Ca7 Mg2 Se5 Te4 [Imm2, #44]
functional: G₀W₀@r2SCAN (with r2SCAN's spin-orbit coupling added)
calculated G0W0+SOC direct band gap: 3.15 eV
calculated difference between the direct and fundamental band gaps (G0W0+SOC): 0.07 eV

full-Heusler Co2TaSi
functional: r²SCAN
formation enthalpy: -0.35 eV atom⁻¹

Ag1 Se6 Ti3 [P31m, #157], spin polarization neglected
functional: r²SCAN
calculated Eg: 0.00 eV

Al4 N3 Zr6 [Cmcm, #63]
functional: r²SCAN
V/N: 15.7 Å³/atom

Cs1 Sb4 Ta12 W14 [P4/mmm, #123]
functional: r²SCAN
area-weighted mean surface energy from the Wulff construction: 0.60 J m-2
percentage of total facet area from the dominant form in the equilibrium morphology: 80 %
flatness of the Wulff construction: 8.07
elongation of the Wulff shape: 1
E_form (5 nm NP): 0.052 eV atom⁻¹

Al1 Au1 S4 Zn2(11-20) surface [R-3m, #166]
functional: r²SCAN
surface energy: 0.48 J m-2

Mn17Ge3As4 [P4mm]
functional: r²SCAN
V/N: 15.6 Å³/atom

La2 O2 Te1 [I4/mmm, #139]
functional: r2SCAN+rVV10
shear modulus of elasticity: 38 GPa
E: 98 GPa